{"formula": "α-cristobalite SiO2(101) with 4.9 single silanols per nm²", "case": "C atom (bonded to H, 2 C and Mg; one of 7 alike) of intact adsorbed MgCp2, coverage 0.61 per nm²", "xc": "PBEsol ΔSCF on r2SCAN+rVV10 geometries", "remark": "not checked against measurements; partly dissociated, with a bond stretched by over 18%", "C 1s CLS (zero at C attached to H, 2 C and Mg in gas-phase Mg(Cp)2) [eV]": -0.53}